formula & symmetry & case & method & remark & surface energy [J/m2] \\
\hline
FeIr$_{4}$ & I4/m & (121) surface & DFT-r2SCAN & - & 2.4 \\
LiNbSeS & P6$_{3}$mc & (10$\bar{1}$0) surface & r²SCAN+rVV10 & - & 1.6 \\
lanthanum fluoride & Pnma & (210) surface & DFT-r2SCAN & - & 0.7 \\
TiTa$_{2}$CO$_{2}$ & Amm2 & (001) surface & DFT-r2SCAN & - & 1.7 \\
Mn6Pd7Ge5 & Imm2 & (100) surface & DFT-r2SCAN & - & 1.3 \\
CdSb$_{2}$O$_{6}$ & P$\bar{3}$1m & (0001) surface & DFT-r2SCAN & may be polar & 1.7 \\
Ba$_{4}$Sr$_{3}$IClF$_{12}$ & P$\bar{6}$ & (12$\bar{3}$0) surface & DFT-r2SCAN & - & 0.5 \\
ordered W$_{0.75}$Mo$_{0.25}$Te$_{3}$O$_{12}$ & P$\bar{1}$ & (001) surface & DFT-r2SCAN & may be polar & 1.3 \\